Computed values

beta-ZrF4 (100), ligand transfer F* + HI → I* + HF, which hands I to a top Zr atom (originally bonded to 6 F), cell area 1.54 nm² / r2SCAN+rVV10 / Bader atomic charge of the reacting zirconium atom in the transition-state structure: 2.84 e / Bader atomic charge of the reacting fluorine atom in the transition-state structure: -0.69 e / Bader atomic charge of the reacting hydrogen atom in the transition-state structure: 0.34 e / Bader atomic charge of the reacting iodine atom in the transition-state structure: -0.25 e